We ran r2SCAN + transition-state theory with a kT/h prefactor on a near-interface Si dangling-bond defect backed by one N and two C at nitrided SiO2 on 4H-SiC(11-20) (0.6 Å into the 4H-SiC from interface 1, total charge 0, reaction: Si-F + H2O → Si-OH + HF) (remark: one path at one site in one model; an end point may not be fully relaxed; the reactants have a lower arrangement; not checked against measurements) and found that its log10 of the zero-point-corrected forward rate per second (at 125 °C) is 0.0 and its log10 of the zero-point-corrected forward rate per second (at 400 °C) is 5.5.

We ran r2SCAN+rVV10 + transition-state theory with a kT/h prefactor on a Si dangling bond (backed by three O) near the interface of SiO2 on Si(110) (4.3 Å into the amorphous SiO2 from interface 2, total charge 0, reaction: Si• + HF → Si-F + H) (remark: one path at one site in one model; the released atom ends up bonded, not free; may include a change elsewhere in the stack; the reactants have a lower arrangement; not checked against measurements) and found that its log10 of the zero-point-corrected forward rate per second (at 125 °C) is 10.2 and its log10 of the zero-point-corrected forward rate per second (at 400 °C) is 11.5.

When a Ge dangling bond (backed by three Si) near the interface of SiO2 on relaxed Si0.75Ge0.25(001) (0.5 Å into the Si0.75Ge0.25 from interface 2, total charge +1, reaction: Ge-H + H on an anion → bare Ge + H2) is calculated with HSE06 + transition-state theory with a kT/h prefactor (remark: one path at one site in one model; this method missed its lab check), the log10 of the zero-point-corrected forward rate per second (at 125 °C) is 9.1, the log10 of the zero-point-corrected forward rate per second (at 400 °C) is 10.9, the log10 of the zero-point-corrected reverse rate per second (at 125 °C) is 10.5 and the log10 of the zero-point-corrected reverse rate per second (at 400 °C) is 11.7.

When non-defect Si-O bond near the interface of a-InGaZnO4 covered by a-SiO2 (0.1 Å into the amorphous InGaZnO4 from interface 2, total charge 0, reaction: Si-O + HF → Si-F + H-O) is calculated with r2SCAN+rVV10 + transition-state theory with a kT/h prefactor (remark: one path at one site in one model; may include a change elsewhere in the stack; not checked against measurements), the log10 of the zero-point-corrected forward rate per second (at 125 °C) is -5.5, the log10 of the zero-point-corrected forward rate per second (at 400 °C) is 2.2, the log10 of the zero-point-corrected reverse rate per second (at 125 °C) is -2.2 and the log10 of the zero-point-corrected reverse rate per second (at 400 °C) is 4.2.